Calculated properties

Compound	Symmetry	Theory	Result
SnLa$_{4}$GeN	Cmcm	r2SCAN meta-GGA	occupation n_2p per N atom 3.8; E$_{F}$-referenced center of mass of the occupied N 2p partial DOS -3.32 eV
intermetallic Ca$_{2}$Mg$_{3}$Al	R$\bar{3}$m	r2SCAN meta-GGA	R at λ = 450 nm 57 %; R at λ = 550 nm 72 %; R at λ = 633 nm 78 %; R at λ = 650 nm 77 %